MACE-MPA-0 (machine-learned potential) predicts that a neutral Cu-on-Zn antisite defect (10-fold site) in monoclinic Cu4SnZn8 (space group C2/m) (26-atom cell, μ_i = μ_i(pure element)) has a formation energy of 0.02 eV. PET-OMat-S (machine-learned potential) gives a neutral vanadium vacancy in rhombohedral HfS6VZr (space group R3) (36-atom cell, μ_i = μ_i(pure element)) (remark: doubtful: it includes the strain energy of another functional's geometry) a formation energy of 5.06 eV. HSE gives a neutral Sc vacancy (site 3 of 3) in Sc5SiS5 (space group C2/m) (44-atom cell, from the pure elements) (remark: doubtful: it includes the strain energy of another functional's geometry) a formation energy of 4.14 eV. GGA-PBEsol gives a neutral B interstitial in UBC (space group Cmcm) (24-atom cell, from the pure elements) a formation energy of 1.36 eV. rVV10 gives a neutral Sn-on-Se antisite (site 3 of 4) in TiSn2TaSe8 (space group C2/m) (24-atom cell, from the pure elements) a formation energy of 0.71 eV. WC gives a neutral O self-interstitial in tetragonal LiO2V (space group I41/amd) (32-atom cell, μ_i = μ_i(pure element)) (remark: doubtful: it includes the strain energy of another functional's geometry) a formation energy of 1.41 eV. SevenNet-l3i5 (machine-learned potential) predicts that a neutral Zr-on-Nb antisite in Zr2TiNbN4 (space group P-6m2) (72-atom cell, from the pure elements) has a formation energy of -0.48 eV. WC predicts that a neutral Tl-on-Pd antisite defect in cubic F3PdTl (space group Pm-3m) (40-atom cell, μ_i = μ_i(pure element)) (remark: doubtful: it includes the strain energy of another functional's geometry) has a formation energy of -1.49 eV. GGA-PBEsol gives a neutral Be-on-As antisite defect (8-fold site) in tetragonal As3Be4Rb (space group P4/mmm) (64-atom cell, μ_i = μ_i(pure element)) (remark: doubtful) a formation energy of 1.99 eV. TPSS predicts that a neutral Sb vacancy (site 1 of 2) in rhombohedral Al4AsPSb2 (space group R3m) (32-atom cell, μ_i = μ_i(pure element)) (remark: doubtful: it includes the strain energy of another functional's geometry) has a formation energy of 2.93 eV. GGA-PBEsol gives a neutral In vacancy (6-fold site) in hexagonal CaIn4Mg6 (space group P-6m2) (33-atom cell, μ_i = μ_i(pure element)) a formation energy of 0.85 eV. PBEsol+D3(BJ) gives a neutral H vacancy in hexagonal H3LaO3 (space group P63/m) (28-atom cell, μ_i = μ_i(pure element)) (remark: doubtful: it includes the strain energy of another functional's geometry) a formation energy of 3.07 eV. r²SCAN gives a neutral Ti vacancy in orthorhombic MnO4Ti (space group Cccm) (36-atom cell, μ_i = μ_i(pure element)) a formation energy of 14.29 eV. PET-OMat-S (machine-learned potential) predicts that a neutral Sc vacancy in trigonal Ga3NiSc3Si2 (space group P31m) (27-atom cell, μ_i = μ_i(pure element)) has a formation energy of 2.70 eV. rMS-RPBEl predicts that a neutral Sb vacancy (site 3 of 6) in trigonal GaIn2Sb3 (space group P3m1) (36-atom cell, μ_i = μ_i(pure element)) (remark: doubtful: it includes the strain energy of another functional's geometry) has a formation energy of 2.24 eV. r²SCAN predicts that a neutral Al-on-Hf antisite defect in rhombohedral Al4C6HfZr2 (space group R-3m) (52-atom cell, μ_i = μ_i(pure element)) has a formation energy of 4.20 eV. r²SCAN predicts that a neutral Po-on-Be antisite defect in zinc-blende BePo (Po-rich environment, 32 atoms per supercell) has a formation energy of 3.47 eV. DFT-LDA predicts that a neutral Ge-on-Sn antisite defect (next to 2 Ge and 2 Si) in orthorhombic ordered Si0.5Ge0.3Sn0.2 (space group Imm2) (30-atom cell, μ_i = μ_i(pure element)) (remark: doubtful: it includes the strain energy of another functional's geometry) has a formation energy of -0.20 eV. PET-MAD-S 1.6 (machine-learned potential) gives a neutral N-on-P antisite (site 1 of 2) in Al6N3P2As (space group Pm) (24-atom cell, from the pure elements) a formation energy of -0.93 eV. r2SCAN+rVV10 predicts that a neutral Cl vacancy (next to 1 Mn) in tetragonal Cl6Cs2CuMn (space group I4/mmm) (30-atom cell, μ_i = μ_i(pure element)) (remark: doubtful) has a formation energy of 1.84 eV. PBEsol+D3(BJ) predicts that a neutral P-on-Ge antisite defect in tetragonal GeMgP2 (space group P-4m2) (32-atom cell, μ_i = μ_i(pure element)) (remark: doubtful: it includes the strain energy of another functional's geometry) has a formation energy of 0.97 eV. r²SCAN gives a neutral Sb-on-P antisite defect (site 5 of 7) in monoclinic GaIn7P7Sb (space group Cm) (32-atom cell, μ_i = μ_i(pure element)) a formation energy of 0.81 eV. HSE gives the neutral O interstitial in hexagonal Ca2CuP2Pd (space group P-6m2) (24-atom cell, μ_i = μ_i(pure element)) (remark: doubtful: it includes the strain energy of another functional's geometry) a formation energy of -2.54 eV. rev-vdW-DF2 gives a neutral Ta-on-Al antisite defect (next to 8 Al, 1 Nb, 1 Ta and 2 W) in orthorhombic Al9NbTaW (space group Fmm2) (36-atom cell, μ_i = μ_i(pure element)) (remark: doubtful: it includes the strain energy of another functional's geometry) a formation energy of 0.76 eV.